Calculated properties

Within DFT (r2SCAN), orthorhombic Np2 O6 Pu1 in Immm is found to have a spacing between the uppermost valence band and the next one of like spin of 0.00 eV.

hexagonal Al11 La1 Mn1 O19 in P6<sub>3</sub>mc was studied in r2SCAN+U, where its spacing between the uppermost valence band and the next one of like spin equals 0.00 eV.

Within r2SCAN+rVV10, Cs2CoS2 in Ibam is found to have a spacing between the uppermost valence band and the next one of like spin of 0.00 eV.

orthorhombic F4 Fe1 Ge1 in Pmn2<sub>1</sub> was studied in r2SCAN+U, where its spacing between the uppermost valence band and the next one of like spin equals 0.77 eV.

Bi2NiTiO6 in R3 was studied in r2SCAN+U, where its spacing between the uppermost valence band and the next one of like spin equals 0.08 eV.

CsCoScSe3 in Cmcm was studied in r2SCAN+rVV10, where its spacing between the uppermost valence band and the next one of like spin equals 0.28 eV.

Ag3BiCl7 in Cm was studied in r2SCAN+rVV10, where its spacing between the uppermost valence band and the next one of like spin equals 0.06 eV.

Within r2SCAN+rVV10, triclinic C<sub>30</sub>H<sub>20</sub>Co<sub>2</sub>N<sub>6</sub>O<sub>8</sub> in P-1 is found to have a spacing between the uppermost valence band and the next one of like spin of 0.13 eV.